Within r2SCAN, Ti2AgAl (P4/mmm) is found to have a mean spins with what they induce (Ti) of 0.94 μB.
Within r2SCAN, CaZrCu₂ (P4/mmm, tetragonal) is found to have a mean spins with what they induce (Zr) of 0.43 μB.
La₁₂Si₆Bi (Im-3, cubic) was studied in r2SCAN, where its mean spins with what they induce (La) equals 0.23 μB and its mean spins with what they induce (Bi) equals 0.04 μB.
Within r2SCAN+U, NaCoRuCl₆ (C2, monoclinic) is found to have a mean spins with what they induce (Co) of 3 μB and a mean spins with what they induce (Ru) of 1 μB.
Within r2SCAN, PtRhF₆ (P-1, triclinic) is found to have a mean spins with what they induce (Pt) of 1 μB.
Within r2SCAN+rVV10, MFM-300(V(III)) (C₁₆H₈O₁₀V₂) is found to have a mean spins with what they induce (V) of 2 μB.
Within r2SCAN+U+rVV10, KCoIrCl6 (C2) is found to have a mean spins with what they induce (Co) of 3 μB.
Within r2SCAN+U, CrTiAsO₆ (P-31c, trigonal) is found to have a mean spins with what they induce (Cr) of 3 μB.
Within r2SCAN+U, La2ZnCoO6 (R-3) is found to have a mean spins with what they induce (Co) of 1 μB.
Within r2SCAN+U+rVV10, SrCa2MnBr8 (P2/m) is found to have a mean spins with what they induce (Mn) of 5 μB.
CaCoZnP (P4/nmm, tetragonal) was studied in r2SCAN, where its mean spins with what they induce (Co) equals 0.48 μB.
Within r2SCAN+U, Fr₂LiCrF₆ (P-3m1, trigonal) is found to have a mean spins with what they induce (Cr) of 3 μB.